Computed values

Formula & Symmetry & Theory & Bulk modulus [GPa] & experiment \\
\hline
rhombohedral BHPd$_{3}$ & No. 167 & r2SCAN & 181 & - \\
tetragonal Ga$_{2}$HgSb$_{4}$Si & No. 121 & r2SCAN & 52 & - \\
K2ZnV2O7 & P42/mnm & r2SCAN+U & 41 & - \\
triclinic Cu$_{2}$O$_{3}$Sn & No. 2 & r2SCAN & 77 & - \\
Ag2ZnIn7 & I4/mmm & r2SCAN & 51 & - \\
W2RhPt3 & Pmn21 & r2SCAN & 311 & - \\
hexagonal Cu$_{3}$Ga & No. 194 & r2SCAN & 150 & - \\
InSb3O6 & C2 & r2SCAN+rVV10 & 63 & - \\
TaRu7 & P-6m2 & r2SCAN & 313 & - \\
orthorhombic As$_{2}$Be$_{5}$Se$_{3}$Zn & No. 44 & r2SCAN+rVV10 & 81 & - \\
Hf(CN2)2 & C2/c & r2SCAN+rVV10 & 33 & - \\
triclinic Cr$_{4}$GeO$_{18}$Ti$_{5}$ & No. 2 & r2SCAN+U & 214 & - \\
CdI2-type NiO$_{2}$ & - & r2SCAN+U+rVV10 & 85 & - \\
trigonal Cu$_{6}$GaIn$_{4}$LuO$_{12}$ & No. 162 & r2SCAN & 143 & - \\
tetragonal GaGe$_{4}$IrRe$_{2}$ & No. 118 & r2SCAN & 194 & - \\
orthorhombic BN & No. 44 & r2SCAN & 168 & BN (4-coordinate): bulk modulus 369 GPa \\